First-principles data

trigonal ordered Ge1.5Si1.5N4 [P31c, no. 159] was studied in r2SCAN, where its calculated widest gap near the Fermi level equals 4.122 eV and its calculated gap between filled and empty levels equals 4.122 eV.
Experimentally, InN (P63mc) has an electron affinity of 5.7 eV. Within r2SCAN, the (10-10) facet of w-indium(III) nitride (thickness t = 12.4 Å) is found to have an electron affinity of 4.94 eV.
monoclinic ordered Hf0.5Zr0.5VS4 [C2/m, no. 12] was studied in PBE, where its magnetic moment equals 0.17 μB per atom.
The neutral H_i defect in antifluorite lithium sulphide [Fm-3m, no. 225] (48-site supercell) was studied in r2SCAN (remark: doubtful: differences from other cells or methods may come from unequal k-meshes, smearings or other settings), where its largest spin moment on one atom equals 0.601 μB.